| formula | space group | case | functional | remark | result |
|---|---|---|---|---|---|
| SrPd2AsP | I4mm, tetragonal | neutral strontium self-interstitial, 25-site supercell | r2SCAN | - | density of states N(E) averaged over approximately E_F ± 0.4 eV 0.322 states/eV per atom |
| PtNi3Al4 | P4/mmm | - | PBE | - | density of states N(E) averaged over approximately E_F ± 0.4 eV 0.412 states/eV per atom |
| Ca6Pb2NSe | Fm-3m | - | PBEsol | doubtful | density of states N(E) averaged over approximately E_F ± 0.4 eV 0.350 states/eV per atom |
| Ba2TiRuO6 | Fm-3m, cubic | tantalum-on-titanium substitution, 1 in every 4 substituted | r2SCAN | - | density of states N(E) averaged over approximately E_F ± 0.4 eV 0.235 states/eV per atom; spin polarisation near the Fermi level -95.55 %; net spin magnetization integrated over the cell 7 μB; maximum atom-resolved spin moment 1.020 μB |
| molybdenum phosphide | P3m1, trigonal | neutral molybdenum vacancy, 36-site supercell | PBE | - | density of states N(E) averaged over approximately E_F ± 0.4 eV 0.417 states/eV per atom |
| NbMoS4 | P-6m2, hexagonal | antimony-on-sulfur substitution (next to 3 Nb), with 6.25% antimony | r2SCAN | doubtful: the average over energy may be far from the value at the Fermi level itself, and can even change the other way | density of states N(E) averaged over approximately E_F ± 0.4 eV 0.334 states/eV per atom |
| Zr2Fe | I4/mcm | - | LDA | - | density of states N(E) averaged over approximately E_F ± 0.4 eV 1.100 states/eV per atom |
| WMoSe2Te2 | Pm, monoclinic | iodine-on-selenium substitution (site 1 of 4), with 25% iodine | optB88-vdW | doubtful: the average over energy may be far from the value at the Fermi level itself, and can even change the other way | density of states N(E) averaged over approximately E_F ± 0.4 eV 0.324 states/eV per atom |
| TaW3Se8 | P-6m2, hexagonal | neutral tungsten vacancy (site 1 of 2), 36-site supercell | rev-vdW-DF2 | - | density of states N(E) averaged over approximately E_F ± 0.4 eV 0.442 states/eV per atom |
| TiTa2NbC4 | P2/m, monoclinic | boron-on-carbon substitution (next to 1 Nb, 3 Ta and 2 Ti), with 25% boron | r2SCAN | - | density of states N(E) averaged over approximately E_F ± 0.4 eV 0.293 states/eV per atom |
| TiSi | Cmmm | Ge substituting for Si, under +1.2% of biaxial strain in the (100) plane, 25% Ge | WC | - | density of states N(E) averaged over approximately E_F ± 0.4 eV 0.600 states/eV per atom |
| TaNbC2 | R-3m, rhombohedral | vanadium-on-niobium substitution, 1 in every 7 substituted | rSCAN | - | density of states N(E) averaged over approximately E_F ± 0.4 eV 0.324 states/eV per atom |